Simulation summary

With r²SCAN, we obtain for Li₂BaMg₁₀ [Fmmm, no. 69] a B_0 of 30 GPa.
With r²SCAN, we obtain for Sc₄ZnAl₃ [R3̄m, no. 166] a total magnetic moment per atom of 0.00 Bohr magnetons per atom.
With r²SCAN, we obtain for Nb₄SiC₃ MAX phase(202̄1) surface a surface energy σ of 2.21 J/m^2.
Calculations on Sc₄GeTe₃ [Cmmm, no. 65] with r²SCAN yield an intermediate-to-maximum principal plasma frequency ratio of 0.88, a flat-surface solar absorptance of 61 %, a visible light transmission (VLT) at 10 nm film thickness of 43 %, a plasmonic figure of merit −ε′/ε″ at 633 nm of 0.00, a 633 nm reflectivity of 38 % and a variation of reflectance R with polarisation at 633 nm of 6 points.
With r²SCAN, we obtain for Mg₂Al₂S₅ [P3̄m1, no. 164] a calculated bandgap of 2.48 eV.
Calculations on Gd₇Ni₂Te₂ [Imm2, no. 44] with r²SCAN (remark: without scattering by electrons or spins; metallic, and in good metals electrons carry most of the heat; the lattice part leaves out scattering by electrons, so may be too high) yield a κ_ph,a (300 K, r2SCAN BTE) of 1.91 W/(m·K), a κ_ph(300 K) parallel to b from the Peierls–Boltzmann equation at the r²SCAN level of 1.39 W/(m·K), a κ_ph ∥ c (300 K, BTE, r2SCAN) of 1.30 W/(m·K), an isotope-pure κ_ph at T = 300 K, averaged over directions (BTE, r2SCAN) of 1.55 W/(m·K) and a phonon thermal conductivity κ_ph in the direction where it is highest, from the Boltzmann equation with r2SCAN at 300 K of 1.91 W/(m·K).
Calculations on Tl₈S₃Cl₂ [C2/m, no. 12] with r2SCAN+rVV10 yield a total magnetic moment per atom of 0.00 Bohr magnetons per atom.
With r²SCAN, we obtain for Zn₂Ti₅N₃(011̄2) surface [R3̄m, no. 166] a surface energy σ of 1.72 J/m^2.
Calculations on Nb₃Sb₂Te₅ [I4̄3m, no. 217] with r²SCAN yield a B_0 of 98 GPa.
With anisotropic Eliashberg theory in PBEsol, we obtain for FeB-type TiSi [Pnma] an anisotropic Eliashberg T_c of 0.0 K.
With r2SCAN+rVV10, we obtain for Ni₂RhS₄(0 0 1) surface [Imma, no. 74] a surface energy σ of 0.92 J/m^2.
With derived from AMSET without the carriers' screening of phonons (r2SCAN's bands fitted to HSE06's, with spin-orbit coupling), and from the phonons' Boltzmann equation (r2SCAN+rVV10), we obtain for Bi₃AlS₆ [P2₁/m, no. 11] (temperature: 600, bands: hse06, carriers: holes, doping: 19) a dimensionless figure of merit at 600 K, optimized over hole concentration, with the phonon thermal conductivity scaled from 300 K of 0.225.
With r²SCAN, we obtain for HfIrSn(303̄2) surface [P6̄2m, no. 189] a work function φ of 4.25 eV.
With r2SCAN with the coupling to phonons, we obtain for Ti₂GaGe₃ [Amm2, no. 38] a Sommerfeld constant from r2SCAN with any spin-orbit coupling correction included of 5.44 mJ/(mol K²).
Calculations on KCu2TaS4 [Ama2] with r²SCAN yield a modulus of rigidity (G) of 11 GPa and an elastic modulus (E) of 28 GPa.
Calculations on Ag₂SnTeS₂ [Imm2, no. 44] with r²SCAN yield a modulus of rigidity (G) of 12 GPa and an elastic modulus (E) of 34 GPa.